Simulation summary

formula & symmetry & system & method & remark & result \\
\hline
amorphous InGaZnO4 with 6.9 OH per nm² & - & Hf atom (bonded to 4 N, and to O of the surface) of intact adsorbed Hf(NMe2)4, coverage 0.86 per nm² & r2SCAN on r2SCAN+rVV10 geometries & one small patch, and a learned potential made the glass; the surface is metastable, as it has a lower form & Bader charge of Hf (ground state) 2.41 e; Bader charge of Hf (with the core hole, counting its charge) 2.40 e; adsorbate's gain of Bader electrons with the core hole (which overstates the charge transfer) 0.19 \\
SiO2 on the polar faces of GaN & - & interstitial H (charge -1; 3.7 Å into the amorphous SiO2 from the interface at the N face (000-1) of GaN; nearest its centre are H at 0.0 Å, Ga at 1.5 Å and O at 2.8 Å) in a stack & PBEsol on HSE06 geometries & atoms' shifts narrowly missed their lab check; one small model of the interface & initial-state Si 2p binding-energy shift caused by the defect (one atom 4.0 Å from the defect's centre) -0.50 eV; initial-state O 1s binding-energy shift caused by the defect (one atom 4.0 Å from the defect's centre) -0.31 eV; initial-state Si 2p binding-energy shift caused by the defect (one atom 4.1 Å from the defect's centre) -0.52 eV; initial-state O 1s binding-energy shift caused by the defect (one atom 4.1 Å from the defect's centre) -0.43 eV \\
SiH2F2 adsorbed on the Mo (321) facet & - & - & detailed balance with unit sticking on optB88-vdW//rev-vdW-DF2 & the same calculation in rev-vdW-DF2 missed its lab check on binding energies; some starts fell apart, so it may be short-lived & log10 of the desorption rate constant in s⁻¹ (200 °C) -4.0; log10 of the desorption rate constant in s⁻¹ (300 °C) -0.4; log10 of the desorption rate constant in s⁻¹ (400 °C) 2.0 \\
Al(111) whose terrace holds 0.9 F atoms per nm² & - & etch step *AlF + *F → AlF2(g) (the Al is an adatom, and takes F from the terrace), lateral cell area of 1.10 nm² & transition-state theory on r2SCAN+rVV10 & not checked against measurements; the products lie above the transition state; the saddle may be that of another motion & log10 of the rate constant of crossing the barrier in s⁻¹ (from the start of the path, 25 °C) 11.6; log10 of the rate constant of crossing the barrier in s⁻¹ (from the start of the path, 250 °C) 11.9; log10 of the rate constant of crossing the barrier in s⁻¹ (from the start of the path, 600 °C) 12.1 \\
α-cristobalite SiO2(101) with 4.9 single silanols per nm² & - & band of the antisymmetric deformation of CH3 bonded to Ga (4 modes per cell) at the reacting site after the step O-H* + GaMe3 → O-GaMe2* + CH4, 1.6 nm² cell & r2SCAN+rVV10 & such values missed their lab check in r2SCAN+rVV10; the product may have lower forms & harmonic wavenumber of the band's lowest mode 1440 cm-1; harmonic wavenumber of the band's highest mode 1454 cm-1 \\
ring opening of cyclic C6* to a C6* chain on the Si-terminated NbSi2(10-12) surface & - & chain-C6: a chain of bare carbon atoms, ring-C6: a ring of bare carbon atoms & harmonic transition-state theory on rev-vdW-DF2 & this method missed its lab check on barriers; the surface itself rearranges & log10 of the forward rate constant in s⁻¹ (200 °C) 8.6; log10 of the forward rate constant in s⁻¹ (300 °C) 9.5; log10 of the forward rate constant in s⁻¹ (400 °C) 10.1; log10 of the backward rate constant in s⁻¹ (300 °C) 1.4 \\
aqueous oxidation of the Si-Sb bond of SiH2(OH)-SbH2 (a cluster model of antimony-doped silicon) by H2O2 & - & stepwise oxidation mechanism, 3 additional explicit waters, etchant concentration 1 mol/L & ωB97M-V/SMD//B3LYP-D4 & this method missed its lab check & Gibbs energy barrier at 25 °C (largest rise from the reactants or any minimum reached first) 85.5 kJ/mol; log10 of the Eyring rate per bond in s⁻¹ (25 °C, 1 mol/L of etchant) -2.2; log10 of the second-order Eyring rate constant per bond in L mol⁻¹ s⁻¹ (25 °C, dilute limit) -2.2 \\
pair of neutral Cr and Rh atoms in vacuum & - & lowest-energy electronic solution found, head-on encounter, energy as ECM & scalar-relativistic Hartree-Fock & not checked against measurements & distance of closest approach (at 3 eV) 1.934 Å; distance of closest approach (at 10 eV) 1.568 Å; distance of closest approach (at 30 eV) 1.279 Å; distance of closest approach (at 100 eV) 1.021 Å; distance of closest approach (at 300 eV) 0.804 Å; distance of closest approach (at 1000 eV) 0.598 Å \\
Si(111)–SiO2 interface & - & Si atom (bonded to 3 Si at 2.33 Å; 0.0 Å from the defect's centre; 0.9 Å into the Si from the interface) at a Si dangling bond (backed by three Si, a centre of the Pb family) (charge 0; spin moment 1 μB; 0.9 Å into the Si from the interface) in a stack & HSE06 hybrid DFT & one small model of the interface & intrinsic-atomic-orbital (IAO) charge of Si (ground state) -0.01 e \\
reaction TiCl4(g) + SiH2Cl2(g) → Ti(SiHCl2)Cl3(g) + HCl(g) & - & - & ωB97M-V//ωB97X-D3(BJ) & - & Eckart tunneling factor at the highest transition state (100 °C) 1.2; Eckart tunneling factor at the highest transition state (200 °C) 1.1; Eckart tunneling factor at the highest transition state (300 °C) 1.1; Eckart tunneling factor at the highest transition state (400 °C) 1 \\
H transfer from adsorbed SiHF2 to the Si/Ti-terminated C54-TiSi2(131) surface (unit cell with a < b < c) to give SiF2* and H* & - & - & optB88-vdW//rev-vdW-DF2 & not checked against measurements & reaction energy (each species adsorbed separately) 0.16 eV \\
monoclinic ZrO2 & - & complex of a Zr vacancy and a H interstitial defect (V_Zr–H_i), charge state -3 & r2SCAN meta-GGA & such values missed their lab check, which had only other elements & initial-state Zr 3d binding-energy shift from the perfect crystal (one atom 3.0 Å from the defect's centre) -0.84 eV; initial-state Zr 3d binding-energy shift from the perfect crystal (one atom 3.1 Å from the defect's centre) -0.46 eV; initial-state Zr 3d binding-energy shift from the perfect crystal (one atom 3.4 Å from the defect's centre) -0.40 eV; initial-state Zr 3d binding-energy shift from the perfect crystal (one atom 3.5 Å from the defect's centre, the lower in value of 2 sorts there) -0.83 eV; initial-state Zr 3d binding-energy shift from the perfect crystal (one atom 3.5 Å from the defect's centre, the higher in value of 2 sorts there) -0.61 eV; initial-state Zr 3d binding-energy shift from the perfect crystal (one atom 4.0 Å from the defect's centre) -0.63 eV \\
redox pair [RuF(OH)2(H2O)3]⁺/[RuF(OH)2(H2O)3]⁰ (aqueous, n = 1) & - & - & ωB97M-V/SMD//B3LYP-D4 with no outer waters and a literature proton hydration energy & this method missed its lab check; the method's mean absolute error on like measurements is 0.49 V & standard reduction potential vs SHE 1.00 V \\
first transition state in the aqueous cleavage of the Si-C bond of Si(OH)3-CH2Cl (a cluster model of a low-k film, as made or after a plasma) by HF & - & 3 further explicit waters, etchant at 1 mol/L, associative path; at this point: Si-F forms and 2 H transfers & ωB97M-V/SMD//B3LYP-D4 & - & Si-C Wiberg bond order (bond to the leaving group) 0.70; intrinsic atomic orbital charge on the central Si 1.82 e; intrinsic atomic orbital charge on the leaving C -0.69 e; Si-F Wiberg bond order (forming bond) 0.33 \\
initially clean (10-10) facet of wurtzite-phase ZnO with HCl adsorbed to an areal density of 4.5 × 10¹⁴ cm⁻² & - & removal of one surface atom as ZnCl2(g), lateral cell area of 1.34 nm² & rev-vdW-DF2//r2SCAN+rVV10 & not checked against measurements; an upper bound & removal energy (at the easiest site found, with any ligands taken from the surface) 3.04 eV \\
gaseous SnEt2 & - & name: diethyltin & binary-encounter-Bethe (BEB) theory on Hartree-Fock orbitals with an ωB97M-V threshold & not checked against measurements & electron-impact ionization rate coefficient (Maxwellian electrons, kT = 2 eV) 1e-15 m³/s; electron-impact ionization rate coefficient (Maxwellian electrons, kT = 3 eV) 5.8e-15 m³/s; electron-impact ionization rate coefficient (Maxwellian electrons, kT = 5 eV) 2.9e-14 m³/s; electron-impact ionization rate coefficient (Maxwellian electrons, kT = 10 eV) 1.3e-13 m³/s \\
gaseous Ir(OMe)3 & - & name: trimethoxoiridium & r2SCAN-D4//ωB97X-D3(BJ) & not checked against measurements & vertical ionization energy 7.72 eV; adiabatic ionization energy 7.43 eV; vertical electron affinity 0.23 eV; adiabatic electron affinity 0.99 eV; anion vertical detachment energy 1.79 eV \\
substitutional Ru at the Mo site 0.6 Å below the Si-terminated Mo3Si(110) surface & - & - & r2SCAN+rVV10 on rescaled rev-vdW-DF2 geometries & the same calculation in rev-vdW-DF2 missed its lab check on pure metals & substitution energy (Ru taken from solid Ru, Mo returned to solid Mo) 0.17 eV; segregation energy (from the like site 4.1 Å deep, negative if this site is favored) -0.30 eV \\
(001) slab in vacuum with 6 cation layers cleaved from bulk α-PbO2-type SnO2 (space group Pbcn) & - & indexed with a = 4.7 Å, b = 5.7 Å, c = 5.2 Å, no adsorbates & r2SCAN+rVV10 & not checked against measurements; the k-mesh can miss a band edge & electron affinity (from the bulk band edge, mean of both faces) 6.32 eV \\
the gas-phase dissociative electron attachment e⁻ + SiH2(NHtBu) → SiH(NHtBu) + H⁻ & - & - & CCSD(T)//ωB97X-D3(BJ) & not checked against measurements & thermochemical threshold energy at 0 K 1.38 eV \\
bare Cu(111) & - & methoxo(methyl)bis(methylcyclopentadienyl)hafnium adsorbed on a full inhibitor layer of 3-hexyne (bound by hexyne → C6H9* + ½ H2; 2.7 per nm²), less one molecule per cell,, 1.48 nm² cell & r2SCAN+rVV10 & not checked against measurements & molecular adsorption energy (negative if bound) -1.03 eV \\
the gas-phase dissociative ionization e⁻ + TaCl4(NH2) → TaCl3(NH2)⁺ + Cl + 2 e⁻ & - & - & PBE0-D3(BJ)//ωB97X-D3(BJ) & not checked against measurements & thermochemical threshold energy at 0 K 10.60 eV \\
fluorinated bixbyite Y2O3(111), with 3.1 bridging F per nm² & - & surface F atom (bonded to 3 Y; level with the surface's top heavy atom) & r2SCAN on r2SCAN+rVV10 geometries & - & Bader charge of F (ground state) -0.86 e; Bader charge of F (with the core hole, counting its charge) -0.03 e \\
*AlHF2 → *AlF2 + *H over Ir(111) & - & - & optB88-vdW//rev-vdW-DF2 & this method puts whole depositions too far uphill; a bond is so stretched that an adsorbate may be little more than its pieces & reaction energy (each species adsorbed separately) 0.12 eV \\
NH3 molecule in water & - & singlet & B3LYP-D4/C-PCM with no outer waters & - & N-H bond length of the most positive H 1.023 Å; zero-point energy 88.7 kJ/mol \\
pair of neutral Ag and Cd atoms in vacuum & - & lowest electronic state found, unrestricted calculation & scalar-relativistic LDA & unlike r2SCAN's & net number of unpaired spins (0.45 Å apart) 1; net number of unpaired spins (1.2 Å apart) 1 \\
gas-phase reaction AlH3(PH3) → AlH3 + PH3 & - & - & CCSD(T)//PBE0-D3(BJ) & - & bond dissociation enthalpy at 298 K 55.3 kJ/mol \\
adsorbate-free Ru(0001) & - & band of the O-H stretch of OH bonded to three Ru (one mode per cell) at the reacting site after the step H2O → OH* + H* (H2O dissociates at a bond to H), lateral cell size 1.0 nm² & r2SCAN+rVV10 & the product may have lower forms & mean length of the stretching bonds 0.963 Å; Cartesian force constant between the bond's two atoms (along the bond) 49.1 eV/Å² \\
wurtzite AlN & P63mc & complex of a Ge atom occupying an Al lattice site and an Al vacancy (GeAl–VAl), most stable geometry for each charge state & HSE06 hybrid DFT & not checked against measurements & relaxation volume (charge -2, Fermi level at the valence band top) 5.9 Å³; relaxation volume (charge -2, Fermi level at the conduction band bottom) -8.1 Å³; slope of the formation energy with tensile biaxial strain in the (001) plane (charge -2, Fermi level at the valence band top) -382 meV/%; slope of the formation energy with tensile strain under uniaxial stress along [100] (charge -2, Fermi level at the valence band top, minimum over orientations) -137 meV/%; slope of the formation energy with tensile strain under uniaxial stress along [100] (charge -2, Fermi level at the valence band top, maximum over orientations) -135 meV/% \\
TiN(001)/a-HfO2/TiN(001) MIM structure with 5.2 added oxygen atoms per nm² & - & N atom (bonded to 5 Ti at 2.04 to 2.17 Å; in the electrode's outer plane) in a stack & r2SCAN meta-GGA & one small model of the interface; the stack has a lower, rebuilt form & Bader charge of N (ground state) -1.68 e \\
non-crystalline Zr2Al2O7 & - & reaction Al-O + H2O → Al-OH + H-O of one molecule with one Al-O bond, at one 1.81 Å bond picked as typical, with the attacked Al bonded to 5 O, and the leaving O to 1 Al and 2 Zr at angles of 112° and 133° to the bond, before the molecule comes & r2SCAN+rVV10 & a learned potential made the glass & Bader charge of the attacked Al 2.51 e; Bader charge of the leaving O -1.40 e \\
H_i defect in amorphous In-Ga oxide, cation ratio In:Ga = 1:5 & - & sample #4 (180 atoms), Fermi level at the CBM, relative to ½H2 & HISS & a learned potential made the glass; not checked against measurements & formation energy at the most stable site (charge +1) -0.23 eV; formation energy at the most stable site (charge -1, counting only the hydride at -1) -0.44 eV \\